{"compound": "AgHgCdAlS4", "space_group": "No. 82", "system": "carriers: electrons", "method": "a model fitted to full electron-phonon transport (PBEsol, on bands fitted to HSE06's)", "highest direction-averaged electron power factor (PF), modelled by a fit to full matrix elements [μW/(cm K²)]": 3.9}
{"compound": "defect chalcopyrite CdGa2S4", "space_group": "No. 82", "method": "a model fitted to full electron-phonon transport (PBEsol, on bands fitted to HSE06's)", "highest direction-averaged electron power factor (PF), modelled by a fit to full matrix elements [μW/(cm K²)]": 4.0}